Computed values

Lu2 Po6 Rb3 Sc1 [C2/m] | r²SCAN | mean atomic volume: 38 Å3/atom